MgZrN$_{2}$ (space group #166) was studied in HSE06, where its high-frequency relative permittivity equals 7.10, its refraction index equals 2.67, its birefringence equals 0.359, its below-gap reflectance equals 0.206 and its high-frequency polarizability α$_{∞}$ equals 7.34 Å³ per formula unit.
Within r2SCAN and r2SCAN+rVV10, NaInTe$_{2}$ (space group #140) is found to have a high-frequency relative permittivity of 8.19, an ionic permittivity of 10.8, a refraction index of 2.86, a birefringence of 0.488, a below-gap reflectance of 0.232 and a high-frequency polarizability α$_{∞}$ of 20.8 Å³ per formula unit.
MnCu$_{3}$ (space group #221) (at 300 K) was studied in r2SCAN, where its percentage ratio of third-order to harmonic forces under classical thermal sampling equals 18, its percentage of the inverse lifetime of heat-carrying phonons due to four-phonon collisions equals 14 and its coherences' conductivity κ$_{C}$ as a percentage of total lattice thermal conductivity equals 3.
Within r2SCAN, LiSrN (space group #131) is found to have a cell volume per atom of 18.0 Å³/atom.
CrSiF$_{6}$ (space group #2) was studied in r2SCAN+U, where its averaged Cr self-IFC equals 212 N/m, its averaged Si self-IFC equals 619 N/m and its averaged F self-IFC equals 188 N/m.
Within r2SCAN, Ba2Sn (space group Pnma) is found to have an average vibrational frequency of the barium atoms of 66 cm⁻¹ and an average vibrational frequency of the tin atoms of 80 cm⁻¹.
LiCu$_{2}$BP$_{2}$O$_{8}$(OH)$_{2}$ (space group #15) was studied in r2SCAN, where its average vibrational frequency of the lithium atoms equals 309 cm⁻¹, its average vibrational frequency of the copper atoms equals 199 cm⁻¹, its average vibrational frequency of the hydrogen atoms equals 1690 cm⁻¹, its average vibrational frequency of the boron atoms equals 846 cm⁻¹, its average vibrational frequency of the phosphorus atoms equals 638 cm⁻¹ and its average vibrational frequency of the oxygen atoms equals 529 cm⁻¹.
FeB-type HfSi was studied in PBEsol + spin-orbit coupling, where its temperature coefficient of resistance (TCR) at 300 K equals 0.39 % per K, its ρ(77 K) equals 3.2 micro-ohm cm, its ρ$_{wire}$ (8 nm, 300 K, best of three axes) equals 65 micro-ohm cm, its current-weighted average electron MFP ⟨ℓ⟩ at 300 K equals 17 nm, its transport relaxation time τ$_{tr}$ (Drude model, 300 K) equals 35 fs and its electronic heat conductivity λ$_{e}$ at 300 K by the Wiedemann–Franz–Lorenz law equals 30 W/m-K.
Within r2SCAN+rVV10, K$_{2}$Cd(SeCN)$_{4}$·2H$_{2}$O (space group #15) is found to have an average vibrational frequency of the selenium atoms of 129 cm⁻¹.
InGeO$_{3}$ (space group #162) (at 300 K) was studied in r2SCAN, where its 50% thermal conductivity accumulation frequency equals 49 cm⁻¹ and its 90% thermal conductivity accumulation frequency equals 132 cm⁻¹.
Within r2SCAN+rVV10, CaHPO4·2H2O (space group Cc) is found to have an energy above hull (E$_{hull}$) of 0.0 meV per atom, a cohesive energy of 4.57 eV/atom and a density ρ of 2.40 g/cm³. Experiment gives CaHPO4·2H2O (Cc) a density of 2.31 g/cm³ (288 to 298 K).
Cu$_{2}$GaBS$_{4}$ (space group #82) was studied in r2SCAN, where its wavenumber of the highest-lying longitudinal polar phonon equals 621 cm⁻¹.
Within r2SCAN + spin-orbit coupling, ZnInGeAs$_{3}$ (space group #8) (remark: The undoped crystal's own electrons and holes change the coefficient by 10 μV/K or more up to 10¹⁹ per cm³ at 300 K, up to 10¹⁹ at 600 K and up to 10²⁰ at 900 K, and the second set's often at heavier doping and lower temperature too. Those values, of which some even have their sign reversed, hang on the gap, and on giving electrons and holes the same relaxation time. r2SCAN usually makes a gap too narrow. HSE06 gives these bands a gap of 0.25 eV) is found to have an undoped Seebeck coefficient at 300 K of -45 μV/K, an undoped Seebeck coefficient at 600 K of -57 μV/K and an undoped Seebeck coefficient at 900 K of -61 μV/K.
KSmP$_{4}$O$_{12}$ (space group #15) (at 300 K) was studied in r2SCAN, where its percentage ratio of third-order to harmonic forces under classical thermal sampling equals 13, its percentage of the inverse lifetime of heat-carrying phonons due to four-phonon collisions equals 18 and its coherences' conductivity κ$_{C}$ as a percentage of total lattice thermal conductivity equals 34.
Within r2SCAN, Na$_{3}$VOS$_{3}$ (space group #36) is found to have a ferroelectric switching barrier (upper bound) of 471 meV per atom, an upper limit on the intrinsic ferroelectric switching field E$_{sw}$ of 199 MV/cm and an energy of the nonpolar reference structure relative to the polar phase of 471 meV per atom.
Within PBEsol+U, CaCrF6 (space group R-3) is found to have a high-frequency relative permittivity of 2.45, an ionic permittivity of 3.91, a refraction index of 1.57, a birefringence of 0.014, a below-gap reflectance of 0.049 and a high-frequency polarizability α$_{∞}$ of 9.48 Å³ per formula unit.